Calculated properties

## Cr₆Al₂GaB₆ (C2/m), +1% (100) biaxial strain
PET-MAD-S 1.6 (machine-learned potential) results
strain-induced change in total energy: 2.787 meV per atom
mean biaxial stress (tension positive): 4.697 GPa

## chromium(III) oxychloride, 2D sheet, +1% in-plane uniaxial strain perpendicular to the shortest lattice vector, other dimensions fixed
PET-OMat-S (machine-learned potential) results
strain-induced change in total energy: 1.100 meV per atom
uniaxial stress (tension positive): 1.604 N/m

## NbW2Mo4 (C2/m), +1.6% uniaxial strain along [001], other dimensions held
r2SCAN results
remark: doubtful
strain-induced change in total energy: 4.866 meV per atom

## WRu₄NiAl₂ (R3̄m), +2.4% (101̄0) biaxial strain
PET-OMAD-S (machine-learned potential) results
strain-induced change in total energy: 18.86 meV per atom
mean biaxial stress (tension positive): 9.147 GPa

## K2NiF4-type calcium orthogermanate (I4/mmm), +1% strain applied along the [110] axis
rigid-ion Morse (force field) results
strain-induced change in total energy: 0.860 meV per atom
uniaxial stress (tension positive): 2.328 GPa

## Pt₂AgAuGa₄ (Pm), +2% (010) biaxial strain
r2SCAN results
remark: doubtful
strain-induced change in total energy: 5.131 meV per atom

## V₃Co (Pm3̄n), +2% strain applied along the [110] axis
PET-OMat-S (machine-learned potential) results
strain-induced change in total energy: 3.423 meV per atom
uniaxial stress (tension positive): 4.404 GPa

## Ti₂AlN (P6₃/mmc), (112̄0)-plane biaxial strain: +1.5%, cell clamped out of plane
MACE-MPA-0 (machine-learned potential) results
strain-induced change in total energy: 7.228 meV per atom
mean biaxial stress (tension positive): 5.544 GPa

## vacancy-ordered double perovskite cesium chloroplatinate, -0.8% strain applied along the [110] axis
WC results
strain-induced change in total energy: 0.127 meV per atom
uniaxial stress (tension positive): -0.188 GPa

## A15 V₃Ir, +3% shear, axes [110] and [001]
LDA results
strain-induced change in total energy: 3.960 meV per atom
σ_shear: 3.273 GPa

## TiSiC₂ (P6₃mc), +0.75% strain applied along the [112̄0] axis
r2SCAN results
strain-induced change in total energy: 0.604 meV per atom
uniaxial stress (tension positive): 2.259 GPa

## Cs3Na6SbAs2O12 (I222), +4.5% shear strain between [010] and [001]
PET-OMAD-S (machine-learned potential) results
strain-induced change in total energy: 1.659 meV per atom
σ_shear: 0.693 GPa

## In₃Ga₄P₄As₃ (R3m), -1.5% (0001) biaxial strain
HSE06 results
strain-induced change in total energy: 3.194 meV per atom
mean biaxial stress (tension positive): -1.979 GPa

## VWZn (P3m1), (112̄0)-plane biaxial strain: +2%, cell clamped out of plane
SevenNet-0 (machine-learned potential) results
strain-induced change in total energy: 17.07 meV per atom
mean biaxial stress (tension positive): 8.956 GPa

## In₂Al₃PAs₄ (Imm2), +2% (001) biaxial strain
WC results
strain-induced change in total energy: 5.629 meV per atom
mean biaxial stress (tension positive): 1.781 GPa

## La₄PdO₇ (C2/m), -4.5% strain along the [100] axis, no transverse cell relaxation
MACE-MPA-0+D3(BJ) (machine-learned potential) results
strain-induced change in total energy: 24.56 meV per atom
uniaxial stress (tension positive): -11.82 GPa

## CaC4O4 (I41/amd), -0.8% uniaxial strain along [100]
CHGNet 0.3.0 (machine-learned potential) results
strain-induced change in total energy: 0.209 meV per atom
uniaxial stress (tension positive): -0.630 GPa

## Mg₃NbAu₄ (P4/mmm), -1% (001) biaxial strain
HSE06 results
strain-induced change in total energy: 1.275 meV per atom
mean biaxial stress (tension positive): -1.128 GPa

## In₈Al₂P₈BiSb (Pm), (010)-plane biaxial strain: +2%, cell clamped out of plane
PET-OMat-S (machine-learned potential) results
strain-induced change in total energy: 8.710 meV per atom
mean biaxial stress (tension positive): 2.389 GPa

## FeB-type manganese monoboride, +0.75% strain applied along the [010] axis
PET-OMat-S (machine-learned potential) results
strain-induced change in total energy: 0.718 meV per atom
uniaxial stress (tension positive): 3.762 GPa

## Ta₃NbO₁₀ (Cm), -0.8% (001) biaxial strain
r2SCAN results
strain-induced change in total energy: 3.060 meV per atom
mean biaxial stress (tension positive): -4.055 GPa

## magnesium metasilicate (P2₁/c), (100)-plane biaxial strain: +3%, cell clamped out of plane
r2SCAN results
strain-induced change in total energy: 10.65 meV per atom
mean biaxial stress (tension positive): 4.705 GPa

## infinite-layer LaNiO₂, +1.6% strain applied along the [001] axis
PBEsol results
remark: doubtful
strain-induced change in total energy: 2.237 meV per atom
uniaxial stress (tension positive): 3.557 GPa

## Pd₈Sn₃ (C2/m), +4.5% strain along the [100] axis, no transverse cell relaxation
PET-OMAD-S (machine-learned potential) results
strain-induced change in total energy: 18.88 meV per atom
uniaxial stress (tension positive): 7.832 GPa